Computed values

formula & system & theory & remark & core-level N 1s binding-energy shift (relative to N bonded to C and Ta in gaseous Ta(NtBu)(NEt2)3, after adding the adsorbate-free surface's work function) [eV] & final-state (screening) part of the N 1s shift (relative to N bonded to C and Ta in gaseous Ta(NtBu)(NEt2)3, after adding the adsorbate-free surface's work function) [eV] \\
\hline
Ru(0001) with 1 ML of H in fcc sites & N atom (in C16H40N4Ta, which has no bond to the surface; bonded to C and Ta) of reacted Ta(NtBu)(NEt2)3 (turned into C16H40N4Ta (with H from the slab, with no bond to the surface)), areal coverage of 0.63 per square nanometer & r2SCAN ΔSCF on r2SCAN+rVV10 geometries & not checked against measurements; other products may be lower; the hole is probably overscreened in this small cell; a charge-transfer final state, so the main line may lie higher & 1.40 & -1.03 \\